We ran r²SCAN on VPd3Cu2 (P4/mmm) and found that its ρλ along the worst axis is 23.3 ×10⁻¹⁶ Ω m². When La<sub>2</sub>ZnIn<sub>3</sub> (Pmm2) is calculated with r²SCAN, the ρλ along the worst axis is 32.4 ×10⁻¹⁶ Ω m². We ran r²SCAN on Ca<sub>2</sub>MgPd<sub>2</sub> (P4/mbm) and found that its ρλ along the worst axis is 25.3 ×10⁻¹⁶ Ω m². We ran r2SCAN+rVV10 on Sc<sub>5</sub>SbTe<sub>4</sub> (Immm) and found that its ρλ along the worst axis is 15.8 ×10⁻¹⁶ Ω m². We ran r²SCAN on ZrNb<sub>3</sub>Fe<sub>8</sub> (R3m) and found that its ρλ along the worst axis is 17.8 ×10⁻¹⁶ Ω m² and its spin polarisation of the current is -9 %. We ran r²SCAN on ZrNiZn11 (C2/m) and found that its ρλ along the worst axis is 18.9 ×10⁻¹⁶ Ω m². We ran r²SCAN on Y5Rh4Ir (P4/mmm) and found that its ρλ along the worst axis is 22.0 ×10⁻¹⁶ Ω m² and its spin polarisation of the current is -1 %. When Sc<sub>4</sub>Ni<sub>2</sub>PdZn (R-3m) is calculated with r²SCAN, the ρλ along the worst axis is 11.4 ×10⁻¹⁶ Ω m².